| formula | symmetry | system | method | result |
|---|---|---|---|---|
| monoclinic Hf5Se3S | Cm, #8 | - | SCAN | density of states within about 0.2 eV of the Fermi level 0.448 states/eV per atom |
| hexagonal ZrCr6Ge6 | P6/mmm, #191 | -0.75% axial strain in the [0001] direction | PET-OMat-S (machine-learned potential) | volume 14.0 Å³/atom |